Calculated properties

Crystal & System & Theory & Remark & Result \\
\hline
shorted capacitor of polar (Pca21) Hf0.5Zr0.5O2 (001) on Ti-ended TiN(111) and under RuAl(110) & 8 cation planes thick, ordered alloy, rock-salt TiN and CsCl-type RuAl strained to fit the film, abrupt single-domain model, polarization counted from cubic fluorite & RPBE on r2SCAN+rVV10 geometries & not checked against measurements & difference between the polarities in the two interfaces' mean electron barrier (polarized up minus down) 0.46 eV; energy difference between the polarities (polarized up minus down) -0.81 J/m² \\
shorted capacitor of polar (Pca21) Hf0.5Zr0.5O2 (001) on Ti-ended TiN(111) and under Mo(110) & 8 cation planes thick, ordered alloy, rock-salt TiN and bcc Mo strained to fit the film, abrupt single-domain model, polarization counted from cubic fluorite & PBEsol on r2SCAN+rVV10 geometries & not checked against measurements & difference between the polarities in the two interfaces' mean electron barrier (polarized up minus down) 0.34 eV; energy difference between the polarities (polarized up minus down) -0.48 J/m² \\
short-circuited W(110)/Hf0.5Zr0.5O2(001)/W(110) capacitor with a polar Pca2_1 film & 8 cation planes thick, ordered alloy, bcc W strained to fit the film, single domain, polarization counted from cubic fluorite, with Si in place of all the outermost cations at its top interface & RPBE on r2SCAN+rVV10 geometries & not checked against measurements; an interface reacted & difference between the polarities in the two interfaces' mean electron barrier (polarized up minus down) -0.51 eV \\
a shorted capacitor of polar (Pca21) Hf0.5Zr0.5O2 (111) between Ir(111) electrodes & 6 cation planes thick, ordered alloy, fcc Ir strained to fit the film, abrupt single-domain model, polarization counted from cubic fluorite, with 1/2 O removed and 1/2 N added for each outermost cation at its top interface & TASK on r2SCAN+rVV10 geometries & not checked against measurements & difference between the polarities in the two interfaces' mean electron barrier (polarized up minus down) -0.24 eV \\
a shorted capacitor of polar (Pca21) Hf0.5Zr0.5O2 (001) between Mo(110) electrodes & 8 cation planes thick, ordered alloy, bcc Mo strained to fit the film, abrupt single-domain model, polarization counted from cubic fluorite, with Zr in place of all the outermost cations at its top interface & RPBE on r2SCAN+rVV10 geometries & not checked against measurements & difference between the polarities in the two interfaces' mean electron barrier (polarized up minus down) 0.25 eV; energy difference between the polarities (polarized up minus down) -0.06 J/m² \\
short-circuited Pt(111)/Hf0.5Zr0.5O2(111)/Pt(111) capacitor with the film in the ferroelectric Pca2_1 phase & 6 cation planes thick, ordered alloy, fcc Pt strained to fit the film, abrupt single-domain model, polarization counted from cubic fluorite, with 1/2 O removed and 1/2 N added for each outermost cation at its top interface & PBEsol on r2SCAN+rVV10 geometries & not checked against measurements; an electrode reconstructed & difference between the polarities in the two interfaces' mean electron barrier (polarized up minus down) 0.09 eV \\
Mo(110)/wz-Al0.67Sc0.33N(0001)/Mo(110) heterostructure under short-circuit conditions & 8 cation planes thick, ordered alloy with zigzag chains of the rarer cation, bcc Mo strained to fit the film, abrupt single-domain model, with Ru in place of the metal of the electrode's first plane at its top interface & r2SCAN+rVV10 & not checked against measurements; an electrode reconstructed & difference between the polarities in the two interfaces' mean electron barrier (polarized up minus down) -0.30 eV; energy difference between the polarities (polarized up minus down) -0.80 J/m²; voltage on the top electrode that makes both polarities equally stable (to first order) 0.37 V \\
short-circuited Au(001)/PbZr0.5Ti0.5O3(001)/Au(001) capacitor with a tetragonal P4mm film & 16 cation planes thick, ending in (Zr,Ti)O2 below and PbO above, ordered alloy, fcc Au strained to fit the film, abrupt single-domain model & r2SCAN+rVV10 & not checked against measurements; sensitive to the k-mesh & difference between the polarities in the two interfaces' mean electron barrier (polarized up minus down) -0.10 eV \\
shorted capacitor of wurtzite Al0.67Sc0.33N (0001) on Pt(111) and under Zr-ended ZrN(111) & 8 cation planes thick, ordered alloy with zigzag chains of the rarer cation, fcc Pt and rock-salt ZrN strained to fit the film, abrupt single-domain model & PBEsol on r2SCAN+rVV10 geometries & not checked against measurements; a band edge may be pinned at the Fermi level & difference between the polarities in the two interfaces' mean electron barrier (polarized up minus down) -0.56 eV \\
short-circuited Rh(111)/Hf0.5Zr0.5O2(111)/Rh(111) capacitor with the film in the ferroelectric Pca2_1 phase & 6 cation planes thick, ordered alloy, fcc Rh strained to fit the film, abrupt single-domain model, polarization counted from cubic fluorite, with 1/2 N added for each outermost cation at its top interface & TASK on r2SCAN+rVV10 geometries & not checked against measurements & difference between the polarities in the two interfaces' mean electron barrier (polarized up minus down) -0.20 eV \\
W(110)/wz-Al0.67Sc0.33N(0001)/W(110) heterostructure under short-circuit conditions & 8 cation planes thick, ordered alloy with zigzag chains of the rarer cation, bcc W strained to fit the film, abrupt single-domain model, with 2/3 N added for each outermost cation at its top interface & LDA on r2SCAN+rVV10 geometries & not checked against measurements; an electrode reconstructed & difference between the polarities in the two interfaces' mean electron barrier (polarized up minus down) -0.16 eV; energy difference between the polarities (polarized up minus down) -1.64 J/m² \\
(0001)-oriented wurtzite Al0.67Sc0.33N between short-circuited titanium-terminated TiN(111) electrodes & 8 cation planes thick, ordered alloy with zigzag chains of the rarer cation, rock-salt TiN strained to fit the film, abrupt single-domain model, with Hf in place of all the outermost cations at its top interface & RPBE on r2SCAN+rVV10 geometries & not checked against measurements; the electrode is strained by up to 5.6% & difference between the polarities in the two interfaces' mean electron barrier (polarized up minus down) -0.55 eV; energy difference between the polarities (polarized up minus down) -0.63 J/m² \\
short-circuited Pt(001)/PbTiO3(001)/Pt(001) capacitor with a tetragonal P4mm film & 17 cation planes thick, ending in PbO, fcc Pt strained to fit the film, abrupt single-domain model, with Ba in place of all the outermost cations at its top interface & PBEsol on r2SCAN+rVV10 geometries & not checked against measurements; carriers spilled into the film in r2SCAN+rVV10, so barriers and fields reflect a pinned band edge, not the interface & difference between the polarities in the two interfaces' mean electron barrier (polarized up minus down) -0.60 eV \\
ferroelectric Pca2_1 Hf0.5Zr0.5O2(001) film sandwiched between Ta-terminated TaN(111) electrodes under short-circuit conditions & 8 cation planes thick, ordered alloy, rock-salt TaN strained to fit the film, abrupt single-domain model, polarization counted from cubic fluorite, with 1/2 O removed and 1/2 N added for each outermost cation at its top interface & TASK on r2SCAN+rVV10 geometries & not checked against measurements; an electrode reconstructed; a band edge is near the Fermi level in r2SCAN+rVV10, so carriers may spill into the film; electrons in the film probably pin an interface's barrier & difference between the polarities in the two interfaces' mean electron barrier (polarized up minus down) -1.24 eV \\